Calculated properties

Compound  Symmetry  Case  Method  Remark  γ_surf [J/m²]
Y4AlSe2  Cmcm, no. 63  (010) face, 13.2 Å thick film  hybrid DFT (HSE06)  doubtful: it includes the strain energy of another functional's geometry  0.97
Mg2Cd3S2Se3  Cm, no. 8  (010) face, 8.4 Å thick film  HISS  doubtful: it includes the strain energy of another functional's geometry  0.45
Y2Ge5  Pmmn  (100) surface, 9.7 Å film  vdW-DF3-opt1  doubtful: it includes the strain energy of another functional's geometry  1.18
W3Si4  I4/mmm, no. 139  (100) face, 7.9 Å thick film  hybrid DFT (HSE06)  doubtful: it includes the strain energy of another functional's geometry  3.20
CsLuTe2  R-3m, no. 166  (11-20) face, 6.6 Å thick film  DFT-PBEsol  -  0.47
CuPtSb  F-43m, no. 216  (110) face, 6.4 Å thick film  AM05  doubtful: it includes the strain energy of another functional's geometry  1.05
La2Ni2Ga  C2/c, no. 15  (010) face, 11.0 Å thick film  DFT (r2SCAN)  -  1.12
Mg3CuAl3Ge2  P-62m, no. 189  (10-10) face, 5.8 Å thick film  PET-OMat-S (machine-learned potential)  -  0.82
BaCu2Al  R-3m, no. 166  (10-10) face, 6.2 Å thick film  HSEsol  doubtful: it includes the strain energy of another functional's geometry  1.11
RhCu3  I4/mmm, no. 139  (100) face, 3.7 Å thick film  vdW-DF3-opt1  doubtful: it includes the strain energy of another functional's geometry  2.05
BaMo3Se3  P63/m  (0001) surface, 11.2 Å film  hybrid DFT (HSE06)  doubtful: it includes the strain energy of another functional's geometry  0.88
MgCd3STe3  P3m1  (11-20) surface, 11.1 Å film  DFT-PBEsol  -  0.21
Cr4Ru  I4/m  (100) surface, 9.6 Å film  HSE12s  doubtful: it includes the strain energy of another functional's geometry  3.35
NbW2Mo4  Fmmm, no. 69  (100) face, 4.7 Å thick film  PET-OMat-S (machine-learned potential)  -  3.21
AuAl  Pnma, no. 62  (010) face, 5.3 Å thick film  DFT (r2SCAN)  -  1.12
Zr2NbAu  P4/mmm  (110) surface, 9.7 Å film  rev-vdW-DF2  doubtful: it includes the strain energy of another functional's geometry  1.88
IrRhZnAl  F-43m, no. 216  (110) face, 8.4 Å thick film  r2SCAN+SOC  -  2.21
In2AlSb3  Cm, no. 8  (010) face, 8.6 Å thick film  DFT-PBEsol  -  0.46
NbMnRuIr  F-43m  (110) surface, 8.7 Å film  vdW-DF  doubtful: it includes the strain energy of another functional's geometry  2.17
CsScMnBr6  P312, no. 149  (11-20) face, 10.2 Å thick film  DFT (r2SCAN)  -  0.18
Nb2Sn  I4/mmm, no. 139  (001) face, 4.5 Å thick film  DFT (r2SCAN)  -  2.73
Cd3Zn2S3Te2  I-4m2, no. 119  (100) face, 8.4 Å thick film  PET-OMat-S+D3(BJ) (machine-learned potential)  -  0.44
CsLiTlBi  R3m, no. 160  (11-20) face, 4.9 Å thick film  DFT (r2SCAN)  -  0.28
KCdSbCl6  P312, no. 149  (11-20) face, 13.7 Å thick film  optB86b-vdW  doubtful: it includes the strain energy of another functional's geometry  0.26